Simulation summary

compound; case; functional; height of Pd above the clean surface's top atoms [Å]; displacement of Pd from the lattice site [Å]; distance from Pd to the nearest Si [Å]; distance from Pd to the nearest Ni [Å]; Bader charge of Pd [e]; largest displacement of a host atom [Å]
substitutional Pd at the Ni site 1.6 Å below the Ni/Si-terminated NiSi(010) surface; axes b < a < c; rev-vdW-DF2; -1.56; 0.08; 2.37; 2.67; -0.91; 0.17